Computed values

- Cu (Fm-3m): AM05 density of states within about 0.4 eV of the Fermi level 0.318 states/eV per atom